Simulation summary

We ran transition-state theory on r²SCAN+rVV10 with RPBE's prefactor on a single Ru atom adsorbed on Co(101̄0) (remark: this method missed its lab check on barriers; only a scale, as the barrier is under 3 kT) and found that its single-path hopping rate in the most favourable direction at 250 °C is 2.1e+11 s⁻¹ and its single-path hopping rate in the most favourable direction at 400 °C is 3.7e+11 s⁻¹.

We ran transition-state theory on r²SCAN+rVV10 on an isolated Ru adatom on Mo(110) with 25% Pd in the top layer (remark: not checked against measurements; the added element's arrangement is assumed) and found that its single-path hopping rate in the most favourable direction at 25 °C is 1.5e-09 s⁻¹, its single-path hopping rate in the most favourable direction at 100 °C is 2.6e-05 s⁻¹, its single-path hopping rate in the most favourable direction at 250 °C is 1.8 s⁻¹ and its single-path hopping rate in the most favourable direction at 400 °C is 850 s⁻¹.

We ran transition-state theory on RPBE with r²SCAN+rVV10's prefactor on one Cu atom adsorbed on two epitaxial Cu monolayers constrained to the in-plane lattice of their Ir(111) substrate (remark: not checked against measurements; the added element's arrangement is assumed; only a scale, as the barrier is under 3 kT) and found that its single-path hopping rate in the most favourable direction at 25 °C is 2.4e+11 s⁻¹, its single-path hopping rate in the most favourable direction at 100 °C is 3.7e+11 s⁻¹, its single-path hopping rate in the most favourable direction at 250 °C is 6.2e+11 s⁻¹ and its single-path hopping rate in the most favourable direction at 400 °C is 8.3e+11 s⁻¹.

When a single Rh adatom on clean NiAl(110) is calculated with transition-state theory on RPBE with r²SCAN+rVV10's prefactor (remark: the same calculation in r2SCAN+rVV10 missed its lab check on barriers), the single-path hopping rate in the most favourable direction at 25 °C is 150000 s⁻¹, the single-path hopping rate in the most favourable direction at 100 °C is 4.3e+06 s⁻¹, the single-path hopping rate in the most favourable direction at 250 °C is 2e+08 s⁻¹ and the single-path hopping rate in the most favourable direction at 400 °C is 1.7e+09 s⁻¹.

We ran transition-state theory on r²SCAN+rVV10 on an isolated Al adatom on Cl-covered Si(111) (Cl bound 1:1 to the top-layer Si atoms) (remark: this method missed its lab check on barriers; may depend on the cell and k-mesh) and found that its single-path hopping rate in the most favourable direction at 25 °C is 1.1e+10 s⁻¹, its single-path hopping rate in the most favourable direction at 100 °C is 3.2e+10 s⁻¹ and its single-path hopping rate in the most favourable direction at 250 °C is 1.2e+11 s⁻¹.

When one Ir adatom on the Ru(0001) surface biaxially compressed by 1.5% is calculated with transition-state theory on RPBE with r²SCAN+rVV10's prefactor (remark: not checked against measurements), the single-path hopping rate in the most favourable direction at 25 °C is 130000 s⁻¹, the single-path hopping rate in the most favourable direction at 100 °C is 3.7e+06 s⁻¹, the single-path hopping rate in the most favourable direction at 250 °C is 1.8e+08 s⁻¹ and the single-path hopping rate in the most favourable direction at 400 °C is 1.5e+09 s⁻¹.

We ran transition-state theory on r²SCAN+rVV10 on a single Ni adatom on bare TiN(100) (remark: this method missed its lab check on barriers) and found that its single-path hopping rate in the most favourable direction at 25 °C is 17000 s⁻¹, its single-path hopping rate in the most favourable direction at 100 °C is 640000 s⁻¹, its single-path hopping rate in the most favourable direction at 250 °C is 4.2e+07 s⁻¹ and its single-path hopping rate in the most favourable direction at 400 °C is 4.2e+08 s⁻¹.

We ran transition-state theory on PBEsol on an isolated Mo adatom on Ta(110) with 25% Co in the top layer (remark: not checked against measurements; the adatom is metastable, as it's lower once it enters or rearranges the surface; the added element's arrangement is assumed) and found that its single-path hopping rate in the most favourable direction at 25 °C is 4.7e-20 s⁻¹, its single-path hopping rate in the most favourable direction at 100 °C is 1.2e-13 s⁻¹, its single-path hopping rate in the most favourable direction at 250 °C is 2.6e-06 s⁻¹ and its single-path hopping rate in the most favourable direction at 400 °C is 0.030 s⁻¹.

We ran transition-state theory on PBEsol with r²SCAN+rVV10's prefactor on a single Cu adatom on Cu(100) with 25% of the surface-layer atoms replaced by Si (remark: not checked against measurements; the added element's arrangement is assumed) and found that its single-path hopping rate in the most favourable direction at 25 °C is 0.026 s⁻¹, its single-path hopping rate in the most favourable direction at 100 °C is 19 s⁻¹, its single-path hopping rate in the most favourable direction at 250 °C is 34000 s⁻¹ and its single-path hopping rate in the most favourable direction at 400 °C is 2.2e+06 s⁻¹.

When Mn on 1L 1T-HfS₂ (one adsorbed atom) is calculated with transition-state theory on HSE06//r²SCAN+rVV10 with r²SCAN+rVV10's prefactor (remark: the same calculation in r2SCAN+rVV10 missed its lab check on barriers; the program warned about an electronic state; may depend on the cell and k-mesh), the single-path hopping rate in the most favourable direction at 25 °C is 8200 s⁻¹, the single-path hopping rate in the most favourable direction at 100 °C is 460000 s⁻¹, the single-path hopping rate in the most favourable direction at 250 °C is 4.6e+07 s⁻¹ and the single-path hopping rate in the most favourable direction at 400 °C is 5.8e+08 s⁻¹.

When a single Co adatom on bare CoSi2(111), ending in a Si-Co-Si trilayer is calculated with transition-state theory on rev-vdW-DF2 with r²SCAN+rVV10's prefactor (remark: the same calculation in r2SCAN+rVV10 missed its lab check on barriers), the single-path hopping rate in the most favourable direction at 25 °C is 6.2e-19 s⁻¹, the single-path hopping rate in the most favourable direction at 100 °C is 1.1e-12 s⁻¹, the single-path hopping rate in the most favourable direction at 250 °C is 1.6e-05 s⁻¹ and the single-path hopping rate in the most favourable direction at 400 °C is 0.15 s⁻¹.

We ran transition-state theory on RPBE with r²SCAN+rVV10's prefactor on a single Ru adatom on W(110) with Sn in a quarter of its top layer (remark: not checked against measurements; the added element's arrangement is assumed) and found that its single-path hopping rate in the most favourable direction at 25 °C is 9.4e-12 s⁻¹, its single-path hopping rate in the most favourable direction at 100 °C is 4.3e-07 s⁻¹, its single-path hopping rate in the most favourable direction at 250 °C is 0.086 s⁻¹ and its single-path hopping rate in the most favourable direction at 400 °C is 75 s⁻¹.

We ran transition-state theory on HSE06//r²SCAN+rVV10 with r²SCAN+rVV10's prefactor on Ru on 1L 1T-SnS₂ (one adsorbed atom) (remark: the same calculation in r2SCAN+rVV10 missed its lab check on barriers; functionals disagree on its spin) and found that its single-path hopping rate in the most favourable direction at 25 °C is 1.1e-25 s⁻¹, its single-path hopping rate in the most favourable direction at 100 °C is 4.4e-18 s⁻¹, its single-path hopping rate in the most favourable direction at 250 °C is 2.1e-09 s⁻¹ and its single-path hopping rate in the most favourable direction at 400 °C is 0.00014 s⁻¹.

We ran transition-state theory on r²SCAN+rVV10 on a single O atom adsorbed on Pt(111) (remark: this method missed its lab check on barriers; the program warned about an electronic state) and found that its single-path hopping rate in the most favourable direction at 25 °C is 3.8 s⁻¹, its single-path hopping rate in the most favourable direction at 100 °C is 1200 s⁻¹, its single-path hopping rate in the most favourable direction at 250 °C is 800000 s⁻¹ and its single-path hopping rate in the most favourable direction at 400 °C is 3e+07 s⁻¹.

When a homoepitaxial Rh adatom on Rh(110) is calculated with transition-state theory on PBEsol (remark: the same calculation in r2SCAN+rVV10 missed its lab check on barriers; functionals disagree on its spin), the single-path hopping rate in the most favourable direction at 25 °C is 230 s⁻¹, the single-path hopping rate in the most favourable direction at 100 °C is 22000 s⁻¹, the single-path hopping rate in the most favourable direction at 250 °C is 3.8e+06 s⁻¹ and the single-path hopping rate in the most favourable direction at 400 °C is 6.5e+07 s⁻¹.

When a homoepitaxial Nb adatom on Nb(110) is calculated with transition-state theory on PBEsol with r²SCAN+rVV10's prefactor (remark: the same calculation in r2SCAN+rVV10 missed its lab check on barriers; functionals disagree on its spin), the single-path hopping rate in the most favourable direction at 25 °C is 1.8e+07 s⁻¹, the single-path hopping rate in the most favourable direction at 100 °C is 1.8e+08 s⁻¹, the single-path hopping rate in the most favourable direction at 250 °C is 2.5e+09 s⁻¹ and the single-path hopping rate in the most favourable direction at 400 °C is 1.1e+10 s⁻¹.

We ran transition-state theory on HSE06//r²SCAN+rVV10 with r²SCAN+rVV10's prefactor on a single In adatom on clean InAs(110) (remark: the same calculation in r2SCAN+rVV10 missed its lab check on barriers; only a scale, as the barrier is under 3 kT) and found that its single-path hopping rate in the most favourable direction at 400 °C is 7.1e+10 s⁻¹.

We ran transition-state theory on r²SCAN+rVV10 on a single Cu adatom on bare WC(0001), ending in W (remark: this method missed its lab check on barriers) and found that its single-path hopping rate in the most favourable direction at 25 °C is 5.9e+08 s⁻¹, its single-path hopping rate in the most favourable direction at 100 °C is 3.1e+09 s⁻¹, its single-path hopping rate in the most favourable direction at 250 °C is 2.1e+10 s⁻¹ and its single-path hopping rate in the most favourable direction at 400 °C is 6e+10 s⁻¹.

We ran transition-state theory on rev-vdW-DF2 with r²SCAN+rVV10's prefactor on a single Ru adatom on monolayer MoS2 under 1.5% of biaxial tension (remark: the same calculation in r2SCAN+rVV10 missed its lab check on barriers) and found that its single-path hopping rate in the most favourable direction at 25 °C is 0.0049 s⁻¹, its single-path hopping rate in the most favourable direction at 100 °C is 5.2 s⁻¹, its single-path hopping rate in the most favourable direction at 250 °C is 15000 s⁻¹ and its single-path hopping rate in the most favourable direction at 400 °C is 1.2e+06 s⁻¹.

We ran transition-state theory on RPBE with PBEsol's prefactor on a single Au adatom on Pd(111) (remark: the same calculation in r2SCAN+rVV10 missed its lab check on barriers; the slab's magnetism may be an artefact) and found that its single-path hopping rate in the most favourable direction at 25 °C is 1.8e+10 s⁻¹ and its single-path hopping rate in the most favourable direction at 100 °C is 4.3e+10 s⁻¹.